RPBE on rescaled r²SCAN geometries run on hexagonal Ru [P63/mmc, hexagonal], (0001) cleavage with Ta replacing Ru atoms at the fracture plane, Ta coverage 7.9 atoms nm⁻² or 1 per 2 primitive 1×1 cells, no net cell charge, cleavage through a 2.13 Å interlayer gap (remark: the same calculation in r2SCAN missed its lab check) finished: segregation energy per Ta atom from the bulk to the relaxed fracture surface (negative for an embrittler) = -0.05 eV, relative change in relaxed work of separation with respect to the pure crystal = -1.4 %